Computed values

| Formula | Case | Theory | Remark | Cohesive energy per atom of the adsorbed cluster, including its bonding to the surface, vs. free atoms (positive = bound) [eV] |
|---|---|---|---|---|
| cluster of 6 Sn atoms on α-cristobalite SiO2(101) with 4.9 surface F per nm² | minimum-energy configuration found, non-reacted with the surface | rev-vdW-DF2 | the same calculation in r2SCAN+rVV10 missed its lab check; the program warned about an electronic state | 2.73 |